HSE06 (partly with r²SCAN force constants) + T-matrix and Boltzmann transport run on Si-I, Ta in an interstitial position, 1 × 10^20 defects per cm^3, each with charge +2 and 3 unpaired electrons, no phonon scattering by free carriers (remark: the same calculation in r2SCAN missed its lab check on dopants that give free carriers; leaves out scattering by the defect's spin or reorientation) finished: relative decrease in lattice thermal conductivity κ_L at 300 K = 71 %, additional thermal resistivity at 300 K = 14 m K/kW
CCSD(T)//ωB97X-D3(BJ) run on gaseous AgCl(PMe3), name: chloro(trimethylphosphine)silver (remark: not checked against measurements; the ion is at best metastable) finished: vertical electron detachment energy of the anion = 0.89 eV
optB86b-vdW on r²SCAN geometries run on MoC (P-6m2), Zn migration by the vacancy mechanism, on Mo's site, paired with a vacancy of Mo (remark: not checked against measurements; the host rearranges differently round the pair and the lone vacancy) finished: solute–vacancy binding enthalpy at 0 K (positive when the pair is bound) = 0.56 eV
r²SCAN+rVV10 run on (10-14) MnCl2, reaction Mn* + SMe2(g) → Mn(SMe2)* at a top Mn atom (originally bonded to 5 Cl), 1.58 nm² slab cell (remark: not checked against measurements) finished: reaction energy of ligand uptake = -0.98 eV
HSE06 run on nitrogen vacancy near the Si2N2O/Si(001) interface, 0.2 Å into the Si from interface 1, at a site bonded to 3 Si, Fermi level at the VBM of Si, against N2 molecules (remark: one site in one model; the defect moves or rebonds away from this site; not checked against measurements) finished: defect formation energy in charge state +1 = 3.17 eV
r2SCAN run on CaO (Fm-3m), tensile axis ∥ [110], all other σ_ij = 0 finished: Cauchy stress at 15% tensile strain = 20.4 GPa
HSE06//r²SCAN+rVV10 run on initially clean m-WO3(001) with substitutional S_O at an areal density of 5.5 nm⁻², 1.08 nm² slab cell finished: valence band maximum of the slab's upper half relative to vacuum = -6.43 eV, LUMO level of the upper half of the slab relative to vacuum = -5.60 eV
HSE06 on r²SCAN+rVV10 geometries run on Mg_Ti substitutional defect at the 180° DW on (100) in tetragonal BaTiO3, a and b constrained to SrTiO3 substrate values, total defect charge q = -2, defect at x, y, z = (0.5, 0.5, 0.5) in the non-polar parent phase cell, one per 65 Å² of wall area, no bowing or kinks during wall motion (remark: not checked against measurements; the defect partly reverses its neighbours; uncorrected for its images' field, which can attract the wall; may not be converged with the cell's length) finished: E_b (wall step through the defect, easier direction) = 0.167 eV, E_a for the wall step through the defect, harder direction = 0.168 eV, highest overall energy barrier for domain-wall motion past the defect in the easier direction = 0.469 eV, overall energy barrier for the domain wall to pass the defect, harder direction = 0.469 eV
rev-vdW-DF2 run on dissociation step Mo(NH2)Cl5(ad) → MoCl5(ad) + NH2(ad) on β-Mo2N(001) with mixed Mo/N termination (remark: this method puts whole depositions too far uphill) finished: ΔE_rxn (species adsorbed separately) = -2.37 eV
PBEsol run on GB diffusion of Ge in the Σ5 (210)[001] symmetric tilt GB of fcc Ir (remark: the same calculation in r2SCAN missed its lab check) finished: segregation energy from the energetically most favorable site in bulk iridium (negative if exothermic) = -1.26 eV
rev-vdW-DF2 run on SiO2(101) (α-cristobalite, 4.9 single silanols/nm²), band of the C-O stretch of O bonded to C and Hf (mixed with the rock of CH3 bonded to C; the higher in wavenumber of 2 such; one mode per cell) at the reacting site after the step O-H* + Hf(OiPr)4 → O-Hf(OiPr)3* + iPrOH, 1.6 nm² per periodic cell (remark: the product may have lower forms) finished: ⟨d⟩ of the stretching bonds = 1.428 Å
r²SCAN+rVV10//rev-vdW-DF2 run on cyclo[C(CH3)CH2CH2CH2CH]* → cyclo[C(CH3)CH2CH2CHCH]* + H* on the Si-terminated HfSi(210) surface (b < c < a setting) (remark: the same calculation in rev-vdW-DF2 missed its lab check) finished: activation energy from the adsorbed reactant = 0.96 eV, transition-state energy relative to the gas-phase reactant = -0.04 eV
PBEsol on r²SCAN geometries run on RhSi (Pnma), Ti on Si's site (remark: not checked against measurements) finished: defect formation energy of dissolved Ti, chemical potentials fixed by bulk Ti and bulk Si = 1.25 eV
binary-encounter-Bethe (BEB) theory on G0W0 levels//ωB97X-D3(BJ) run on gaseous B(O)H, name: hydridooxoboron (remark: not checked against measurements) finished: electron energy E_max at peak ionization cross section = 87 eV
transition-state theory on ωB97M-V//r²SCAN+rVV10 with a CCSD(T) cluster correction run on Si0.5Ge0.5(100), OH-terminated Si and H-terminated Ge in each dimer, on alternate sides of the row, etch step (*GeH)(*Si)2Si(OH) + HCl(g) → (*GeH)(*Si)SiCl(OH) + *SiH (HCl breaking the Si-Si back bond), initial-state d(Si–O) = 1.66 Å, d(Si–Si) = 2.35, 2.37 Å, d(Si–Ge) = 2.47 Å, 1.22 nm² surface cell (remark: r2SCAN+rVV10 missed its lab check on barriers; a lower path may exist; one random arrangement of the alloy) finished: log10 of the reaction rate per free site (s⁻¹) from the gas at 1 Torr and 25 °C = -19.0, log10 of the reaction rate per free site (s⁻¹) from the gas at 1 Torr and 250 °C = -9.7, log10 of the reaction rate per free site (s⁻¹) from the gas at 1 Torr and 600 °C = -4.6, log10 k_ads→TS (s⁻¹) at 25 °C, adsorbed state as reactant = -15.5, log10 k_ads→TS (s⁻¹) at 250 °C, adsorbed state as reactant = -3.5, log10 k_ads→TS (s⁻¹) at 600 °C, adsorbed state as reactant = 2.9
HSE06 run on wurtzite GaN (P63mc), Co-for-Ga substitution, charge +1, spin 5/2, about C3v symmetry, nucleus: Ga with 4 N at 1.93 to 1.98 Å, 3.2 Å from the atom with the most spin, mean of 6 alike (remark: the isotropic part lacks core polarization) finished: principal value of A(⁶⁹Ga) closest to zero = -0.38 MHz, gallium-69 hyperfine parameter along the principal axis of second-strongest coupling = -4.43 MHz, principal value of A(⁶⁹Ga) with the greatest magnitude = -5.20 MHz
rev-vdW-DF2 run on SiH2CH3(ads) on Mo3Si(110) (Si-term., 3.7 N(CH3)2/nm² preadsorbed), slab cell with a surface area of 1.35 nm² (remark: the layer rearranges into a higher form than its reference, and a lower one may exist; the search may have missed a lower arrangement of the layer) finished: nearest-neighbour distance from adsorbate Si to surface Si = 2.40 Å, shortest Si-Mo distance (adsorbate Si, surface Mo) = 2.50 Å, shortest H-Mo distance (adsorbate H, surface Mo) = 1.79 Å, internal C-H bond length of the adsorbate = 1.10 Å, internal C-Si bond length of the adsorbate = 1.88 Å, maximum Si-H bond length within the adsorbate = 1.77 Å
LC-ωPBE-D3(BJ)/SMD//B3LYP-D4 with no outer waters and a literature proton hydration energy run on the aqueous equilibrium [La(C3H2O4)(H2O)8]⁺ ⇌ [La(C3H2O4)(OH)(H2O)6] + H2O + H⁺, ligand, in any protonation state: malonate (remark: the same calculation in ωB97M-V/SMD missed its lab check; the method's mean absolute error on like measurements is 4.1 log units) finished: −log K_a at 25 °C = 12.8
r²SCAN+rVV10 run on bare β-Ga2O3 (010) surface, surface Ga atom (bonded to 3 O, and to Cl of the adsorbate; 0.1 Å below the adsorbate-free surface's top heavy atom; one of 2 alike) beside the adsorbed product of the step TiCl4 → TiCl3* + Cl*, 0.73 nm⁻² coverage (remark: the surface is metastable, as it has a lower form; the product may have lower forms) finished: minimum bond distance r_min(Ga–O) = 1.80 Å, maximum Ga–O bond length = 1.86 Å, Ga(surface)-Cl(adsorbate) bond distance = 2.38 Å
LAK on r²SCAN geometries run on amorphous oxide of In and Ga in the atomic ratio 1:1, O atom (bonded to 2 In and 1 Ga; 3.08 Å from the defect) at an O vacancy holding one H (charge -1; as H on metal; the missing O was bonded to 1 In and 2 Ga; nearest metals Ga at 1.6 Å, Ga at 1.6 Å, In at 2.3 Å, In at 3.4 Å and Ga at 3.6 Å) (remark: such values missed their lab check; a learned potential made the glass; metals trap two of the electrons, and in HSE06 such forms are almost never as stable as charge +1) finished: electric quadrupole coupling constant C_Q of the O-17 nucleus = 4.75 MHz
r²SCAN+rVV10 run on CH4 adsorbed on β-Si3N4(0001) with 6.0 Cl and 6.0 NH per nm², coverage 0.67 per nm², intact finished: adsorption-induced deformation energy of the surface = 0.00 eV, energy cost of distorting the adsorbate from its free geometry to its adsorbed geometry = 0.00 eV, E_int between the deformed adsorbate and surface = -0.11 eV, nonlocal correlation contribution to the adsorption energy (dispersion) = -0.08 eV, change in zero-point energy upon adsorption = 0.02 eV, highest harmonic wavenumber of the adsorbate = 3147 cm⁻¹
r²SCAN-D4/SMD//B3LYP-D4 run on aqueous cleavage of the Si-O bond of Si-OH at a corner of the cube Si8O12, whose other corners bear H (a cluster model of SiO2) by water, +3 explicit H2O, pure H2O, associative, not the lowest path found (remark: this method missed its lab check) finished: overall free-energy barrier ΔG‡ (25 °C, largest climb from the reactants or any earlier minimum) = 82.6 kJ/mol
r2SCAN run on zincblende ZnS (F-43m), Pb-for-Zn substitution, lowest formation energy configuration for each q (remark: not checked against measurements) finished: one third of the trace of the isotropic elastic dipole tensor, Tr(P)/3, in the +1 charge state with the Fermi energy at the valence-band edge (positive if the defect expands the lattice) = 11.2 eV
harmonic transition-state theory on optB88-vdW//rev-vdW-DF2 run on C2H6* → C2H5* + H* step on a η2-CuAl(001) slab with Al/Cu termination, Miller indices referred to axes b < c < a (remark: the same calculation in rev-vdW-DF2 missed its lab check on barriers) finished: log₁₀ of the forward rate constant k_f (s⁻¹) at 200 °C = -1.5, log₁₀ of the forward rate constant k_f (s⁻¹) at 300 °C = 0.7, log₁₀ of the forward rate constant k_f (s⁻¹) at 400 °C = 2.3, log10 of the reverse rate constant in s⁻¹ at 300 °C, per site at unit coverages = -0.2, log10 of the reactive sticking probability at 300 °C = -10.8
HSE06 on r²SCAN geometries run on amorphous oxide of Ga and Zn in the atomic ratio 5:1, Ga atom (bonded to 4 O; 2.85 Å from the defect) at interstitial H (charge -1; as H on metal; nearest metals Ga at 1.5 Å, Ga at 2.5 Å, Ga at 2.8 Å, Ga at 2.9 Å and Ga at 2.9 Å) (remark: such values missed their lab check; a learned potential made the glass; usually not the lowest form at this charge; includes a lasting rearrangement of the glass) finished: quadrupole interaction constant C_Q of the ⁷¹Ga nucleus = -22.9 MHz
a mean-field microkinetic model on r²SCAN+rVV10//rev-vdW-DF2 (worse than guessing on published processes) run on Ni(CO)4/Al(N(CH3)2)3/H2 thermal ALD process for NiAl on Al/Ni-terminated NiAl(110), doses: 10 Pa for 2 s then 100 Pa for 10 s then 100 Pa for 10 s, with 5 s purges (remark: this model missed its lab check; growth from the precursor alone may be false; the model has no sink for the precursor's carbon, so any that stays limits growth; unlimited, CVD-like growth from an endless supply of gas, off the film's composition, with solid C favoured) finished: net Ni loading per cycle at T = 100 °C = 4.0 atoms/nm², net Ni loading per cycle at T = 200 °C = 1300 atoms/nm², net Ni loading per cycle at T = 300 °C = 100000 atoms/nm²
r2SCAN run on amorphous InGaZnO_x (In/Ga/Zn molar ratio 4/1/1), O atom (bonded to 3 In; 3.68 Å from the defect) at interstitial H (charge +1; as a hydroxyl; nearest metals Zn at 2.4 Å, Zn at 2.5 Å, In at 2.6 Å, Ga at 2.6 Å and Ga at 2.8 Å) (remark: not checked against measurements; a learned potential made the glass; without the cell's charged background, about 0.2 eV higher per unit of positive charge; with the core hole its sign may differ) finished: initial-state O 1s binding energy relative to the average for oxygen in the defect-free film = -0.66 eV, initial-state contribution to the O 1s binding energy shift, referenced to the same atom with no defect present = 0.15 eV
PBEsol at r²SCAN's lattice run on zincblende GaSb (F-43m), defect pair of a Te-for-Sb substitution and a Be-for-Ga substitution, charge 0, C3v symmetry, local vibrational mode: the highest of 2, 2-fold degenerate finished: harmonic vibrational frequency (64-site supercell, single k-point) = 451 cm⁻¹
HSE06 run on wurtzite AlN (P63mc), Mo on Al's site, charge 0, spin 1/2, about Cs symmetry, nucleus: Al with 4 N at 1.86 to 1.90 Å, 3.23 Å from the atom with the most spin, mean of 2 alike (remark: the ground state is unsure; the isotropic part lacks core polarization) finished: smallest-magnitude principal value of the ²⁷Al hyperfine tensor = 5.66 MHz, aluminum-27 A-tensor principal value ranked second by magnitude = 6.09 MHz, largest-magnitude principal value of the ²⁷Al hyperfine tensor = 8.92 MHz
r2SCAN run on amorphous oxide of In and Ga in the atomic ratio 1:5, metal with the most spin at an O vacancy (charge +1) (remark: not checked against measurements; a learned potential made the glass; this method's Ga and In couplings were 30 to 70% too small in two measured radicals; the isotropic part lacks core polarization; such forms are almost never the stable ones; some sites may ionize in a larger cell; some sites aren't minima in HSE06) finished: A_iso(⁶⁹Ga), averaged over 22 sites where that is Ga = 2049 MHz, lowest isotropic hyperfine constant a_iso for ⁶⁹Ga of 22 sites where that is Ga = 1089 MHz, maximum isotropic ⁶⁹Ga HFC over 22 sites where that is Ga = 3987 MHz, scatter (1σ) of the isotropic ⁶⁹Ga hyperfine coupling over 22 sites where that is Ga = 803 MHz, isotropic ⁶⁹Ga hyperfine coupling (mean over the 19 sites where it's bonded to 3 O) = 2113 MHz
B2GP-PLYP-D3(BJ)//ωB97X-D3(BJ) run on the gas-phase dissociative ionization e⁻ + CoCp(CO)(thf) → CoCp(CO)⁺ + THF + 2 e⁻, thf: tetrahydrofuran (remark: not checked against measurements; a ground state's spin is unsure; spin-contaminated) finished: thermochemical reaction threshold ΔE(0 K) = 7.56 eV
HSE06 run on Si vacancy with added 4 H near the interface of pseudomorphic Si0.75Ge0.25 on Si(001), d_int = 3.4 Å (in Si, from interface #1) (remark: one site in one model; shallow levels aren't counted) finished: stable charge state across the Si0.75Ge0.25 band gap = 0.00 e